rhombohedral BrH₆IS₂ in R3m; RPA@r²SCAN; formation energy per atom -0.21 eV per atom
tetragonal AlBeGaTe₄ in I4̄, +1.6% (001) biaxial strain; PBEsol+D3(BJ)-ATM+SOC; lowest Γ-point phonon frequency excluding acoustic modes (imaginary reported as negative) 66.31 1/cm